Calculated properties

When the point defect Al_{Y} in cubic Y2O3 (charge +2, spin 1, on the Y site with 6 O at a mean 2.28 Å, about C2 symmetry, nucleus: O with 3 Y at 2.24 to 2.34 Å, with the most spin, mean of 2 alike) is calculated with hybrid DFT (HSE06), the atomic p spin population ρp (PAW sphere) is 0.654 electrons.
When SiH3CH3 adsorbed on Si-terminated Mo3Si(110) precovered with 11.1 C per nm² (1.35 nm² cell) is calculated with r2SCAN+rVV10//rev-vdW-DF2 (remark: the same calculation in rev-vdW-DF2 missed its lab check on clean surfaces; the surface itself rearranges; the layer rearranges into a lower form than its reference; an adsorbed state may be short-lived; it may split as it lands; the layer has a lower arrangement that the search missed; may include a further rebuilding of the surface; it binds differently on the clean surface), the adsorption energy penalty vs. the clean surface (positive = weaker binding) is 1.10 eV.
We ran r2SCAN+rVV10 on Y-Mo co-doped m-Hf0.5Zr0.5O2 (P21/c), 12.5 cat% Y and 6.25 cat% Mo (no applied stress, one SQS realization with cell contents Hf13Zr13Y4Mo2O64) and found that its Bader charge of Y (average) is 2.24 e, its Bader charge of Hf (average) is 2.72 e, its Bader charge of Zr (average) is 2.68 e, its Bader charge of Mo (average) is 2.85 e and its Bader charge of O (average) is -1.33 e.
We ran ωB97M-V//ωB97X-D3(BJ) on the gas-phase dissociation In(allyl)Me2⁻ → InMe2 + allyl⁻ (remark: not checked against measurements) and found that its 0 K dissociation energy is 2.07 eV.
We ran r2SCAN with half a core hole on an O atom (neighbours Zn at 1.95 Å (which has 4 O), Zn at 2.00 Å (4 O), Zn at 2.04 Å (4 O), Zn at 2.07 Å (4 O)) in amorphous InGaZnO_x (In/Ga/Zn molar ratio 1/1/2) (sample 6, generated by quenching, no defect introduced, smeared by 1 eV, energy axis anchored to the peak position measured for ZnO) (remark: not checked against measurements; a learned potential made the glass) and found that its O K-edge XANES peak height (absolute cross section, peak 1 of 2) is 1.18 Mb and its O K-edge XAS intensity at the top of peak 2 of 2 (as a cross section) is 1.08 Mb.
We ran rev-vdW-DF2 on the reaction Ti(CH3)2Cp2* → Ti(cyclo[CCHCHCHCH])(CH3)2(Cp)* + H* on N/Ti-terminated TiN(100) and found that its transition-state C–H bond length for the bond being broken is 1.43 Å, its imaginary frequency of the transition state (magnitude, rigid slab) is 1184 cm^-1, its q_ads(TS), net Bader charge is -0.34 e and its zero-point vibrational energy correction to the forward reaction barrier is -0.14 eV.
We ran DFT (PBEsol) on layered hexagonal (held flat) AlN with Ga on 16.7% of the cation sites and Gd on 16.7% of the cation sites (stress-free, one quasi-random Al32Ga8Gd8N48 cell) (remark: not checked against measurements) and found that its energy difference from the wurtzite phase, E − E_wurtzite is 245.9 meV per formula unit.
We ran G0W0@ωB97X-D3(BJ)//ωB97X-D3(BJ) on gaseous Ru(EtCp)(CO)2 (name: dicarbonyl(ethylcyclopentadienyl)ruthenium) (remark: not checked against measurements) and found that its binding energy of occupied level 25, counted from the highest, with levels of like energy grouped is 18.3 eV, its binding energy of occupied level 26, counted from the highest, with levels of like energy grouped is 18.4 eV, its binding energy of occupied level 27, counted from the highest, with levels of like energy grouped is 20.7 eV, its binding energy of occupied level 28, counted from the highest, with levels of like energy grouped is 22.8 eV, its binding energy of occupied level 29, counted from the highest, with levels of like energy grouped is 24.9 eV and its binding energy of occupied level 30, counted from the highest, with levels of like energy grouped is 27.4 eV.
When Ir on Sn's site in rutile SnO2 (P42/mnm) (in its lowest form at each charge) is calculated with hybrid DFT (HSE06) (remark: not checked against measurements), the relaxation volume at charge +2, Fermi level at the top of the valence band is -5.0 Å^3 and the charge-state +2 relaxation volume, Fermi level pinned to the conduction band edge is 12.6 Å^3.
We ran optB86b-vdW on r2SCAN geometries on Ir migration by the interstitial mechanism in TaC (Fm-3m) (remark: not checked against measurements) and found that its activation energy for migration in three dimensions is 1.93 eV, its solution energy at the highest saddle point, relative to bulk Ir is 11.01 eV, its true interstitial energy above the ground-state configuration on a host lattice site is 0.49 eV and its direct interstitial hopping barrier (no intermediate substitutional configuration) is 1.45 eV.
When a Si dangling bond (backed by two Si and one Ge, a model of the Pb1 centre) with added Br near the interface of SiO2/Si0.75Ge0.25(001) strained to Si (located in Si0.75Ge0.25, interface 1 at a distance of 1.0 Å) is calculated with hybrid DFT (HSE06) (remark: one site in one model; shallow levels aren't counted; a lower structure may be missing; its depth differs with its charge), the charge state stable throughout the band gap of Si0.75Ge0.25 is 0.00 e.
When the reaction HF + Sn(OH)3(NHSnF3) → SnF4 + Sn(OH)3(NH2) in aqueous solution (1 mol dm⁻³ in pure water, undissociated forms, no explicit solvent) is calculated with r2SCAN-D4/SMD//B3LYP-D4 (remark: checked against only a few measurements; the continuum hydrates HF too weakly), the ΔG of reaction (25 °C) is -13.3 kJ/mol.
We ran r2SCAN with semicore states on an O atom (bonded to 2 In and 2 Zn at 1.99 to 2.30 Å) in amorphous In-Zn oxide (In:Zn = 5:1) (defect-free, quenched sample 7) (remark: such values missed their lab check; a learned potential made the glass) and found that its ¹⁷O quadrupole coupling constant (C_Q) is 3.83 MHz.
When a substrate-free (0001) slab of 6 cation planes cut from hexagonal La2O3 (space group P-3m1) (hkl for a, b, c = 3.9, 3.9, 6.1 Å, (2×2) lateral supercell, no adsorbates, 2 Sr_La and 1 V_O in each 53 Å² surface cell, dopants in cation layer 1) is calculated with r2SCAN+rVV10 (remark: this method missed its lab check), the segregation energy from the film center, negative if favorable is -0.210 eV per Sr.
We ran optB88-vdW//rev-vdW-DF2 on the surface step Mo(C6H6)2* → Mo(C6H6)* + C6H6* on Si-terminated tetragonal MoSi2(112) with a preadsorbed Cl coverage of 6.1 nm⁻² (1.65 nm² surface supercell) (remark: the same calculation in rev-vdW-DF2 missed its lab check on clean surfaces' barriers; the barrier may be too high, as the path starts above the reactants' lowest state; the surface itself rearranges; the layer rearranges into a higher form than its reference, and a lower one may exist; the search may have missed a lower arrangement of the layer; may include a further rebuilding of the surface; only an estimate, as no saddle converged) and found that its energy of the activated complex relative to the reactant in the gas phase is 0.99 eV.
When a Zn atom (neighbours O at 1.88, 1.92 and 2.03 Å; nearest metal Zn at 2.64 Å; 1.77 Å from the defect) at an O vacancy with one H 2.3 Å away (charge 0; as H on metal; the missing O was bonded to 1 In and 3 Zn; the metals nearest to the vacant site are Zn at 1.7 Å, Zn at 1.8 Å, Zn at 1.8 Å, In at 2.3 Å and Ga at 3.6 Å) in amorphous InGaZnO_x (In/Ga/Zn molar ratio 1/1/4) is calculated with HSE06 on r2SCAN geometries (remark: not checked against measurements; a learned potential made the glass; it may ionize in a larger cell; the isotropic part lacks core polarization; this form is never the stable one in HSE06), the zinc-67 isotropic hyperfine constant is 131 MHz, the smallest-magnitude principal value of the ⁶⁷Zn hyperfine tensor is 120 MHz, the intermediate-magnitude principal value of the ⁶⁷Zn hyperfine tensor is 124 MHz and the largest-magnitude principal value of the ⁶⁷Zn hyperfine tensor is 150 MHz.
We ran TASK on r2SCAN geometries on Si3Ge (space group P-4m2) in which Zn replaces 6.25% of the Ge atoms (7.5×10²⁰ cm⁻³) (ordered-alloy model without spin-orbit coupling, periodic arrangement of neutral dopant atoms, undoped bulk r2SCAN cell dimensions) (remark: the same calculation in HSE06 missed its lab check; the band is ill-defined at some k-points) and found that its optical effective mass of the valence-band holes is 0.372 m0 and its unscreened plasma frequency is 2.37 eV.
We ran DFT (r2SCAN) on an O atom (bonded to 2 Ga and 2 Zn; 3.15 Å from the defect) at interstitial H (charge -1; as a hydroxyl; nearest metals In at 2.6 Å, Ga at 2.6 Å, In at 2.7 Å, Ga at 2.8 Å and In at 2.8 Å) in amorphous InGaZnO_x (In/Ga/Zn molar ratio 2/3/1) (remark: such values missed their lab check; a learned potential made the glass; metals trap two of the electrons, and in HSE06 such forms are almost never as stable as charge +1; includes a lasting rearrangement of the glass) and found that its ¹⁷O quadrupole coupling constant (C_Q) is 3.35 MHz and its quadrupole asymmetry parameter η is 0.55.
We ran transition-state theory on PBEsol with r2SCAN+rVV10's prefactor on an isolated Fe adatom at the A step of stepped Cu(111) (square microfacet) (remark: the same calculation in r2SCAN+rVV10 missed its lab check on barriers; only a scale, as the barrier is under 3 kT) and found that its hop frequency per pathway on the terrace at 25 °C is 2.4e+11 s⁻¹, its hop frequency per pathway on the terrace at 100 °C is 3.7e+11 s⁻¹, its hop frequency per pathway on the terrace at 250 °C is 6.1e+11 s⁻¹ and its hop frequency per pathway on the terrace at 400 °C is 8.1e+11 s⁻¹.
When gaseous TiCl3(OEt) (name: trichloro(ethoxo)titanium) is calculated with CCSD(T)//ωB97X-D3(BJ) (remark: not checked against measurements; a large triples correction), the adiabatic EA is 2.04 eV and the VDE of the anion is 2.61 eV.
We ran r2SCAN+rVV10 on an individual Hf atom on an uncovered TiC(100) substrate and found that its shortest interatomic distance to C at the top of the lowest hopping barrier is 1.96 Å, its vertical distance above the clean surface's outermost atom at the saddle of the minimum-barrier hop is 1.98 Å, its Bader charge at the transition state for the most favourable hop is 0.73 e and its adatom spin moment magnitude (Hirshfeld) at the lowest-barrier hopping saddle point is 1.17 μ_B.
When C_{Ge}–H_{i} in Ge (at the measured lattice, charge 0, spin 1/2, about C3v symmetry, nucleus: C with 1 H at 1.11 Å and 3 Ge at 2.05 to 2.06 Å, part of the defect, 3.28 Å from the atom with the most spin) is calculated with PBEsol on HSE06 geometries, the isotropic HFCC for ¹³C is 81.8 MHz, the dipolar part of the ¹³C hyperfine interaction, (A∥ − A_iso)/2 is 4.91 MHz and the spin density integrated over the atom's Voronoi cell is 0.052 electrons.
When BP:Be (F-43m, [Be] = 1.3×10²¹ cm⁻³, 3.12% of the B sublattice) (periodic neutral impurities, r2SCAN lattice of the undoped host, spin-orbit coupling neglected) is calculated with TASK on r2SCAN geometries (remark: not checked against measurements), the number of mobile holes per impurity atom is 1.
We ran transition-state theory on RPBE with r2SCAN+rVV10's prefactor on a single Mo atom adsorbed at a close-packed step of Ag(100) (remark: the same calculation in r2SCAN+rVV10 missed its lab check on barriers; the adatom is metastable, as it's lower once it enters or rearranges the surface; the prefactor is assumed, and may be tenfold off) and found that its step-down rate per path via exchange with a step-edge atom at 25 °C is 2.1e+07 s⁻¹, its step-down rate per path via exchange with a step-edge atom at 100 °C is 2.2e+08 s⁻¹, its step-down rate per path via exchange with a step-edge atom at 250 °C is 3.3e+09 s⁻¹ and its step-down rate per path via exchange with a step-edge atom at 400 °C is 1.5e+10 s⁻¹.
We ran hybrid DFT (HSE06) on B_{C}–Mg_{Si} in 4H-SiC (4H polytype, charge 0, spin 1/2, on the hexagonal site of Si and the quasi-cubic site of C, about C1 symmetry, nucleus: Si with 4 C at 1.86 to 1.88 Å, 1.86 Å from the atom with the most spin) (remark: this charge is never the stable one) and found that its spin density integrated over the atom's Voronoi cell is 0.002 electrons, its s-projected spin magnetization within the atom's PAW sphere is -0.003 electrons, its atomic p spin population ρp (PAW sphere) is -0.006 electrons and its Nd↑ − Nd↓ in the atom's PAW sphere is 0.008 electrons.
When a suspended (110)-oriented film, 0.42 nm in thickness, of Al2Au (Fm-3m, no. 225) (2-atomic-layer-thick film) is calculated with DFT (r2SCAN) (remark: this method missed its lab check on elements' work functions), the work function Φ is 4.53 eV.
We ran DD-PBE0 on HSE06 geometries on Li on Al's site next to Zn on Al's site in wurtzite AlN (P63mc) (charge 0, spin 3/2, about Cs symmetry) and found that its summed spin population Σρ(Al) is 0.01 electrons, its summed spin population Σρ(Li) is 0.11 electrons, its summed spin population Σρ(N) is 2.84 electrons and its summed spin population Σρ(Zn) is 0.04 electrons.
We ran DFT-LDA on AlN with dual cation substitution by Zn (16.7%) and Si (16.7%) in the layered-hexagonal (h-BN-type) phase, layers held planar (Al32Zn8Si8N48 SQS supercell, one configuration, coherent with wurtzite (0001) at +3% biaxial strain) (remark: not checked against measurements) and found that its energy relative to the wurtzite film is 288.0 meV per formula unit.
When the band of the Si-N stretch of NH2 bonded to Si (2 modes per cell) at the reacting site before the step N-H* + SiMe2(NMe2)2 → N-SiMe2(NMe2)* + HNMe2 on β-Si3N4(0001) covered with NH2 (6.0 nm⁻²) and NH (6.0 nm⁻²) (1.5 nm² supercell) is calculated with DFT (PBEsol) (remark: not checked against measurements; rough, from few k-points), the integrated IR absorption intensity per cell, summed over both in-plane polarisations is 200 km/mol.
When Ni single adatom on wurtzite-structure ZnO (10-10), no adsorbates is calculated with transition-state theory on HSE06//r2SCAN+rVV10 with r2SCAN+rVV10's prefactor (remark: the same calculation in r2SCAN+rVV10 missed its lab check on barriers; the adatom is metastable, as it's lower once it enters or rearranges the surface), the rate constant k_hop(25 °C) per path, second easiest direction is 2.2e-09 s⁻¹, the rate constant k_hop(100 °C) per path, second easiest direction is 4.4e-05 s⁻¹, the rate constant k_hop(250 °C) per path, second easiest direction is 3.5 s⁻¹ and the rate constant k_hop(400 °C) per path, second easiest direction is 1900 s⁻¹.
We ran DD-r2SCAN on the point defect Co_{Al} in rhombohedral AlLaO3 (R-3c, no. 167) (spin-polarized, total moment 2 μB at charge state 0 and 3 μB at charge state -1, not the lowest-energy structure but a metastable one at charge state 0) (remark: a lower electronic state was found; such values missed their lab check) and found that its reorganisation energy λ for q = 0, starting at the q = -1 equilibrium geometry is 1.18 eV, its S (q = 0, from the q = -1 geometry) is 21, its energy of the effective phonon mode at charge 0, 1D configuration coordinate for the 0/-1 transition is 49 meV, its reorganisation energy λ for q = -1, starting at the q = 0 equilibrium geometry is 1.27 eV, its S (q = -1, from the q = 0 geometry) is 23 and its energy of the effective phonon mode at charge -1, 1D configuration coordinate for the 0/-1 transition is 50 meV.
When Zn/Si co-substituted wurtzite Al0.67Sc0.33N with cation-site fractions of 2.08% Zn and 2.08% Si (no applied stress, one SQS realization with cell contents Al30Sc16SiZnN48) is calculated with HSE06 on r2SCAN+rVV10 geometries (remark: this method missed its lab check), the calculated band gap (counting any defect levels) is 4.42 eV.